orthorhombic CoNiB2 [Amm2] / HSE12s / volume: 8 Å³/atom
cubic Nb2CrCu [Fm-3m] / r²SCAN / bulk modulus: 199 GPa
wolframite-type ZnWO4, +2.4% uniaxial deformation along [001] / GGA-PBEsol / energy relative to the unstrained cell: 3.837 meV/atom / uniaxial stress, positive in tension: 4.733 GPa
tetragonal FrPb2F5 [I4/mmm] / MS0 / formation energy: -2.4 eV/atom
BeHgZn2S4 [R3m], -1.5% uniaxial strain along [1-100] / GGA-PBEsol / lowest optical phonon at the zone centre (negative if imaginary): 28.59 cm⁻¹
tetragonal ordered ZnS0.6Te0.4 [I-4m2] / HSE / theoretical band gap: 2.1 eV
CdRu2Al3 [P4/mmm] / PET-OMAD-S (machine-learned potential) / bulk modulus: 143 GPa
triclinic ordered Cs0.75K0.25HO [P1] / r²SCAN / static dielectric constant: 11